Computed values

Hf3Ir2Os4Sc3 [P-3m1] by DFT (r2SCAN) -> bulk modulus 211 GPa
Al2B2GeO12Sr2Ti [P-3], temperature: 300, mass of: Ti, mass: 178.5 by Boltzmann equation in PET-MAD, on a structure that the potential relaxed and DFT didn't, with Ti's mass set to 178.5 -> mean lattice thermal conductivity at 300 K by the Boltzmann equation in a learned potential, with one element's mass changed 4.06 W/(m K), lattice thermal conductivity in its best direction at 300 K by the Boltzmann equation in a learned potential, with one element's mass changed 5.24 W/(m K), lattice thermal conductivity in its worst direction at 300 K by the Boltzmann equation in a learned potential, with one element's mass changed 1.68 W/(m K), ratio of the best direction's lattice thermal conductivity to the worst's at 300 K by the Boltzmann equation in a learned potential, with one element's mass changed 3.11, mean lattice thermal conductivity with one isotope of each element at 300 K by the Boltzmann equation in a learned potential, with one element's mass changed 4.10 W/(m K), mean width of the phonons, as a share of their frequency, at 300 K by the Boltzmann equation in a learned potential, with one element's mass changed 2.11 %
AsTeZr [P4/nmm] by anisotropic Eliashberg theory in r²SCAN (remark: relaxed again to a c axis 7% longer than its try's) -> superconducting temperature by anisotropic Eliashberg theory in r2SCAN 0.0 K
B2Sc2Se [R-3m] by DFT (r2SCAN) -> volume 13.7 Å³ per atom
As4Ga2MgSi2 [C2/m] by r²SCAN+rVV10 -> shear modulus 33 GPa, Young's modulus 83 GPa
sodium tetraselenophosphate (Na3PSe4) [P-421c] by r²SCAN+rVV10 -> volume 23.8 Å³ per atom
Bi2Li5Mg2Sb [R3m] by HSE06+D3 (remark: without spin-orbit coupling) -> theoretical band gap 0.37 eV
CdNi4O16Pd2Pt2Zn3 [C2] by r²SCAN+U -> energy of formation -1.15 eV per atom
Ca4K6Mn10Sb7Sn3 [P4mm] by DFT-PBEsol -> largest atomic moment 3.69 μB, magnetisation 0.00 T, size of the spin polarisation at Fermi level 0.00 %, lead of parallel spins over the best other order -280 meV per magnetic atom
BaHf2S6Sn [Pmn21] by HSEsol -> theoretical band gap 1.50 eV
BeP2Sn [I-42d], temperature: 300 by r²SCAN+rVV10 -> lattice thermal conductivity along c at 300 K by the Boltzmann equation in r2SCAN 32.59 W/(m K)
Ac3AsSe2 [Immm] by DFT (r2SCAN) -> resistivity at 300 K 19.6 μΩ cm
Ba3Hf4Ta4O21 [P3c1], temperature: 300 by Boltzmann equation in r²SCAN -> mean width of the phonons, as a share of their frequency, in r2SCAN at 300 K 4.1 %, share of the lattice thermal conductivity that is tunnelling between modes at 300 K by the Boltzmann equation in r2SCAN 60.67 %
silicon ditelluride (SiTe2) [P21/c] by hybrid DFT (HSE06) -> theoretical band gap 1.65 eV
C3U2V2 [C2/m] by r²SCAN, for the best-conducting or the mean polarisation (remark: above a zero of ε1 at 0.82 eV that is too damped to count) -> energy of the lowest plasmon for the best-conducting or the mean polarisation 17.46 eV
NaSiB6 [Cmcm] by r²SCAN+rVV10 -> volume 9.4 Å³ per atom
Mg2TiCl6 [Pnnm], temperature: 300, grain: 20 by r²SCAN+U+rVV10 (remark: without scattering by spins) -> lattice thermal conductivity in its best direction at 300 K by the Boltzmann equation in r2SCAN+U 4.08 W/(m K), mean lattice thermal conductivity with one isotope of each element at 300 K by the Boltzmann equation in r2SCAN+U 3.62 W/(m K), lattice thermal conductivity along a at 300 K by the Boltzmann equation in r2SCAN+U 3.02 W/(m K), lattice thermal conductivity along b at 300 K by the Boltzmann equation in r2SCAN+U 3.48 W/(m K), lattice thermal conductivity along c at 300 K by the Boltzmann equation in r2SCAN+U 4.08 W/(m K)
C6Mo2ScTi3 [R-3m] by DFT (r2SCAN) -> energy of formation -0.69 eV per atom
GeKSb [Pnma] by r²SCAN+rVV10 -> energy of formation -0.27 eV per atom
GeIn7O12 [R-3] by DFT (r2SCAN) -> density 6.91 g/cm³, energy above competing phases 50 meV/atom, cohesive energy 4.51 eV/atom, states at Fermi level 0.05 per eV per atom
NbS3Tl [Pnma], temperature: 600, bands: hse06, doping: 19 by r²SCAN's bands fitted to HSE06's (with spin-orbit coupling) -> band gap of the bands used, in HSE06 with spin-orbit coupling, negative for an overlap 0.87 eV
CrB-type GeY, spin-orbit: if heavy by linear response in r²SCAN -> electron-phonon coupling λ 0.32
As2Ir2K [I4/mmm] by DFT (r2SCAN) -> volume 21.6 Å³ per atom
Hg2Mg3Sr [P6/mmm] by DFT (r2SCAN) -> volume 25.5 Å³ per atom
hafnium germanate (HfGeO4) [I41/a] by hybrid DFT (HSE06) -> lattice thermal conductivity in its best direction at 300 K by the Boltzmann equation in HSE06 13.75 W/(m K)
tungsten digermanide (WGe2) [I4/mmm] by Eliashberg theory (on r²SCAN's linear response, with PBEsol's spin-orbit correction) -> Sommerfeld coefficient γ in r2SCAN, with any correction for spin-orbit coupling 1.47 mJ/(mol K²), superconducting temperature by anisotropic Eliashberg theory in r2SCAN, with any correction for spin-orbit coupling 0.0 K, electron-phonon coupling λ 0.20, superconducting temperature by isotropic Eliashberg theory in r2SCAN, with any correction for spin-orbit coupling 0.0 K, product of λ and the phonons' mean square energy in r2SCAN, with any correction for spin-orbit coupling 74 meV², logarithmic mean energy of the phonons that couple 17.3 meV
Bi2MnO6Ti [R3] by DFT (r2SCAN) -> density 7.83 g/cm³, energy above competing phases 52 meV/atom, cohesive energy 4.99 eV/atom
NiPt3Si4 [P21/m] by DFT (r2SCAN) -> width of the hyperbolic range of photon energy 0.00 eV, chroma C* 2, lightness L* 72, redness a* -1, yellowness b* -2, least plasma energy over polarisations 3.70 eV
CaRhSn2 [Cmcm] by DFT (r2SCAN) -> net moment 0.00 μB per atom
AlGe3Sb [Pnma] by HSE06+D3 -> theoretical band gap 0.71 eV
YScO2 [R-3m] by DFT (r2SCAN) -> volume 16.7 Å³ per atom
La3Bi2Te3 [P4/nmm] by r²SCAN+rVV10 -> shear modulus 30 GPa, Young's modulus 75 GPa